Simulation summary

With r2SCAN meta-GGA, we obtain for a 2D form of monoclinic GeSSe<sub>5</sub>Sn<sub>2</sub> (space group Cm) (2-layer) (remark: doubtful) an EA of 5.56 eV.
With r2SCAN meta-GGA, we obtain for a 2D form of hexagonal MoSeTe (space group P6<sub>3</sub>mc) (2-layer) (remark: doubtful) an EA of 3.42 eV.
With DFT (PBEsol), we obtain for trigonal ordered PbS<sub>0.5</sub>Te<sub>0.5</sub>(11-20) (space group P3m1) (6.5 Å thick film) an EA of 4.19 eV.
Calculations on monoclinic ordered PbSe<sub>0.2</sub>Te<sub>0.8</sub>(100) (space group C2/m) (13.2 Å thick film) with DFT (PBE) yield an EA of 3.90 eV.
With DFT (PBE), we obtain for the (11-20) surface of In2GaAs3 (space group P3m1) (4.3 Å film) an EA of 3.66 eV.
With HSEsol, we obtain for the (11-20) surface of ScCu2AlO4 (space group P-3m1) (7.5 Å film) an EA of 1.93 eV.
Calculations on the (11-20) surface of MgGeN2 (space group P3m1) (8.1 Å film) with PBE+D3(BJ) yield an EA of 4.08 eV.
With r2SCAN meta-GGA, we obtain for wurtzite magnesium telluride(10-10) (4.0 Å thick film) an EA of 2.64 eV.
As measured, Sb2Se3 (Pnma) has an electron affinity of 4.15 eV. Calculations on a 2D form of orthorhombic antimony selenide (Sb<sub>2</sub>Se<sub>3</sub>) (space group Pnma) (1 monolayer) with PBE+D3 yield an EA of 4.50 eV.
With DFT-LDA, we obtain for a 2D form of paraguanajuatite (bismuth selenide) (2-layer) an EA of 5.47 eV.
Calculations on a 2D form of tetragonal copper indium telluride (CuInTe<sub>2</sub>) (space group P-4m2) (2-layer) with PBEsol+D3(BJ) yield an EA of 3.84 eV.
Calculations on the (110) surface of zinc-blende SiGe (space group F-43m) (7.9 Å film, hydrogen-capped) with r2SCAN meta-GGA yield an EA of 3.26 eV.
With HSE06 hybrid DFT, we obtain for a neutral S-on-Se antisite (site 1 of 3) in a sheet of ordered Sb<sub>2</sub>S<sub>0.5</sub>Se<sub>2.5</sub> (20-atom simulation cell) an EA of 4.77 eV.
With DFT (PBE), we obtain for monoclinic BrMnS<sub>2</sub>Sb(010) (space group C2/m) (7.6 Å thick film) an EA of 4.36 eV.
Calculations on monoclinic ordered Ge<sub>0.5</sub>Si<sub>0.5</sub>O<sub>2</sub>(010) (space group P2<sub>1</sub>/c) (4.4 Å thick film) with DFT (PBEsol) yield an EA of 5.64 eV.
With PBE0@PBE, we obtain for the (010) surface of Al3AsSb2 (space group Imm2) (19.0 Å film) an EA of 3.83 eV.